Calculated properties

Task: estimate the DFT (r2SCAN) result for BaSr₂Hf₃O₉ (barium strontium hafnium oxide) [P4/mmm, #123] (remark: doubtful).
Answer: formation energy -3.73 eV/atom